DFT results

Compound	Space group	Case	Functional	Remark	Result
B20 chromium monogermanide	-	-0.75% [111] uniaxial strain	DFT-r2SCAN	-	total magnetic moment per atom 0.97 μ_B/atom
YbH4N2	I41/amd	-	DFT-HSE06	4f levels left out	calculated VBM–CBM gap 3.92 eV
MnZrGe	P-62m	-	DFT-PBEsol	-	total magnetic moment per atom 0.78 μ_B/atom
C6F4I2	P21/c	-1% biaxial strain in the (001) plane	r2SCAN+D3(BJ)	doubtful	direction-averaged hole mass mh (harmonic mean) 1.814 mₑ
Os2B3	P63/mmc	-	DFT (LDA)	-	atomic volume 9.4 Å³ per atom
NbTi5C2As2	Amm2	-	r2SCAN+rVV10	-	near-Fermi-level density of states (DOS, window half-width ≈ 0.2 eV) 0.399 states/eV per atom
MgCd2Te3	Cc	+1% uniaxial strain along [010]	DFT-HSE06	-	calculated smallest direct gap 2.051 eV; direction-averaged hole mass mh (harmonic mean) 0.299 mₑ; total energy per atom referenced to zero strain 0.386 meV per atom; uniaxial stress σ (positive in tension) 0.392 GPa
W2GeSn3	Cm	-	PET-MAD-S 1.6 (machine-learned potential)	-	atomic volume 18.3 Å³ per atom
Bi2Cu2O2SSe	P4mm	-	rev-vdW-DF2	-	enthalpy of formation -0.79 eV/atom
PbGeAs2	I-42d	at 3 GPa	DFT-r2SCAN	-	atomic volume 24.7 Å³ per atom
Al3CuPt4	P2/m	-	optB86b-vdW	-	calculated VBM–CBM gap 0.00 eV
ScInO3	R3m	-	LAK	-	enthalpy of formation -2.87 eV/atom
BiScBa2O6	Fm-3m	-	WC	-	enthalpy of formation -2.52 eV/atom
Ru2CaBa3S9	P-3m1	-	DFT-PBEsol	-	enthalpy of formation -1.10 eV/atom
PtKO6I	P312	-	MACE-MPA-0 (machine-learned potential)	-	bulk modulus K 47 GPa
In2Zr3S6	C2/m	-	PET-OMAD-S (machine-learned potential)	-	bulk modulus K 43 GPa